* tetragonal MoSi2 [I4/mmm], interstitial N atom: r²SCAN (remark: not checked against measurements) formation energy relative to the most stable N site in the extreme Mo-rich limit, where a native defect has zero formation energy 1.51 eV, formation energy relative to the most stable N site in the extreme Si-rich limit, where a native defect has zero formation energy 2.66 eV, formation energy relative to the most stable N site, at the midpoint of the chemical potential range 0.03 eV
* TiSi2 [Fddd], interstitial N, with a the shortest axis and c the longest: RPBE (remark: not checked against measurements) formation energy relative to the most stable N site in the extreme Ti-rich limit, where a native defect has zero formation energy 0.00 eV, formation energy relative to the most stable N site in the extreme Si-rich limit, where a native defect has zero formation energy 0.14 eV, formation energy relative to the most stable N site, at the midpoint of the chemical potential range 0.00 eV
* hexagonal VSi2 [P6222], off-center N_Si: GGA-PBEsol (remark: not checked against measurements) formation energy relative to the most stable N site in the extreme V-rich limit, where a native defect has zero formation energy 0.00 eV, formation energy relative to the most stable N site in the extreme Si-rich limit, where a native defect has zero formation energy 2.40 eV, formation energy relative to the most stable N site, at the midpoint of the chemical potential range 0.89 eV
* orthorhombic YSi [Cmcm], interstitial N atom: GGA-PBEsol (remark: not checked against measurements) formation energy relative to the most stable N site in the extreme Y-rich limit, where a native defect has zero formation energy 0.56 eV, formation energy relative to the most stable N site in the extreme Si-rich limit, where a native defect has zero formation energy 0.00 eV, formation energy relative to the most stable N site, at the midpoint of the chemical potential range 0.00 eV